{"formula": "MgCN2", "sg": "R-3m, no. 166", "case": "-2.4% uniaxial strain parallel to [11-20]", "xc": "PET-MAD-S 1.6 (machine-learned potential)", "strain energy Es [meV per atom]": 2.617, "σ (uniaxial, tension positive) [GPa]": -3.259}
{"formula": "Hf3Nb5Ru4", "sg": "I4/mmm", "xc": "r2SCAN", "DOS near EF (about ±0.4 eV) [states/eV per atom]": 0.710, "highest Γ-point phonon frequency of the simulation cell [cm-1]": 220.4, "ΔE_mix vs. P4/mmm Hf2Ru and P4/mmm Nb2Ru [meV per atom]": 37.53}
{"formula": "WIrTiAl", "sg": "F-43m", "xc": "HISS", "DOS near EF (about ±0.2 eV) [states/eV per atom]": 0.333, "degree of spin polarisation around EF [%]": -78.63, "Hill shear modulus [GPa]": 116.5, "E_Hill [GPa]": 300.0, "C11 [GPa]": 362.3, "C12 [GPa]": 171.0}
{"formula": "AlZr2Mg2", "sg": "I4/mmm, no. 139", "xc": "HSE06", "remark": "without LO-TO splitting", "highest phonon wavenumber at q = 0 (without LO–TO splitting) [cm-1]": 313}